Calculated properties

At the PBE level, the (001) diamond cubic silicon surface (9.5 Å thick hydrogen-passivated film) shows a calculated smallest direct gap of 1.360 eV. As measured, bulk Si (Fd-3m) has a smallest direct gap of 3.4 eV (300 K).

At the PBEsol level, NiTeSe (P3m1) shows a lattice constant a of 3.697 Å, a lattice constant c of 4.906 Å, a density of 7.587 g/cm³, a mean distance to the nearest neighbour of 2.457 Å and a shortest distance between two atoms of 2.421 Å. As measured, NiTeSe (kitkaite, hexagonal, P-3m1) has a density of 7.19 g/cm³.

According to WC, a two-dimensional crystal of TaSnS4 has a density of states within about 0.4 eV of the Fermi level of 0.327 states/eV per atom.

According to PBE, the (001) facet of cubic strontium (Sr) (Fm-3m, cubic) (9.0 Å thin film) has a mean distance to the nearest neighbour of 4.227 Å, a distance between the film's outermost nuclei of 5.939 Å and a shortest distance between two atoms of 4.227 Å.

At the r2SCAN level, the (010) orthorhombic Ga2AlN3 surface (Imm2, orthorhombic) (19.1 Å thin film) (remark: doubtful: it includes the strain energy of another functional's geometry) shows a surface energy of 2.12 J/m².

At the PBEsol level, VMoN2 (P-3m1) shows a lattice constant a of 2.780 Å, a lattice constant c of 5.443 Å, a density of 7.974 g/cm³, a mean distance to the nearest neighbour of 2.079 Å and a shortest distance between two atoms of 2.053 Å.

At the optB88-vdW level, the (010) monoclinic TaNb3AsP3 surface (Cm, monoclinic) (6.7 Å thin film) (remark: doubtful: it includes the strain energy of another functional's geometry) shows a surface energy of 2.62 J/m².

At the r2SCAN level, monoclinic Ta2GeSi3 (C2, monoclinic) shows a volume of 15.0 Å³ per atom.

At the r2SCAN level, the (110) surface of SnSi2 (I41/amd) (5.2 Å film) shows a density of states within about 0.2 eV of the Fermi level of 0.531 states/eV per atom.

At the PET-OMat-S+D3(BJ) (machine-learned potential) level, the (010) surface of Zn5S2SeTe2 (Imm2) (6.2 Å film) shows a surface energy of 0.54 J/m².

According to PBE, monoclinic Pb2SnS3 (P21/m, monoclinic) has a mean distance from Pb to its 6 nearest neighbours of 2.999 Å.

According to PBEsol, the (010) orthorhombic YSc3InN5 surface (Imm2, orthorhombic) (9.2 Å thin film) has a mean distance to the nearest neighbour of 2.218 Å, a distance between the film's outermost nuclei of 7.061 Å and a shortest distance between two atoms of 2.146 Å.

At the r2SCAN level, the (001) orthorhombic ThRu2B2 surface (Fddd, orthorhombic) (10.0 Å thin film) shows a work function of 3.18 eV.

At the LAK level, an O-on-S substitution in rhombohedral manganese sulfide (MnS) (R-3m, rhombohedral) (substitution level 1/14) shows a net spin moment of the cell of 0.000 μB and a largest spin moment on one atom of 4.321 μB.

At the PBE level, Na3CuI4 (P-43m) shows a lattice constant a of 6.872 Å, a density of 3.275 g/cm³, a mean distance to the nearest neighbour of 2.826 Å and a mean distance from Na to its 4 nearest neighbours of 3.093 Å.

According to LDA, the neutral Rh vacancy in tetragonal LiRh2Si2 (P4/mbm, tetragonal) (pure-element reservoirs, 30-atom supercell) (remark: doubtful: it includes the strain energy of another functional's geometry) has a formation energy of 2.61 eV.